Computed values

- InBP2 (R3m): PET-MAD-S 1.6 (machine-learned potential) (remark: without LO-TO splitting) highest-frequency Γ mode without LO–TO splitting 718 1/cm
- tantalum tungsten nitride TaW2N3 (P-62m, No. 189): PET-OMat-S (machine-learned potential) (remark: without LO-TO splitting) highest-frequency Γ mode without LO–TO splitting 570 1/cm
- NaGeNO (Pca21, No. 29): MACE-MPA-0+D3(BJ) (machine-learned potential) (remark: without LO-TO splitting) highest-frequency Γ mode without LO–TO splitting 761 1/cm
- copper indium telluride CuInTe2 (P3m1, No. 156): DFT-PBE (remark: without LO-TO splitting) highest-frequency Γ mode without LO–TO splitting 181 1/cm
- CuZnSSe (P3m1): DFT-PBE (remark: without LO-TO splitting) highest-frequency Γ mode without LO–TO splitting 282 1/cm
- MnFePdSi (F-43m): MACE-MPA-0 (machine-learned potential) (remark: without LO-TO splitting) highest-frequency Γ mode without LO–TO splitting 257 1/cm
- potassium lutetium fluoride KLuF4 (R-3m, No. 166): DFT-PBEsol (remark: without LO-TO splitting) highest-frequency Γ mode without LO–TO splitting 466 1/cm
- Sb2POCl (P4/nmm): SevenNet-0 (machine-learned potential) (remark: without LO-TO splitting) highest-frequency Γ mode without LO–TO splitting 455 1/cm